crystal & space group & theory & remark & electron effective mass [m_0] \\
\hline
PbCdSn$_2$S$_4$ & C2/m & DFT (LDA) & doubtful: the gap is so narrow that the bands may be inverted & 0.22 \\
BaHfN$_2$ & I$\bar{4}$2d & GLLB-SC & - & 0.37 \\
BaPbHf$_2$O$_6$ & Cm & DFT-r2SCAN & - & 0.57 \\
Ba3GeS4O & R3m & DFT-PBEsol & - & 0.64 \\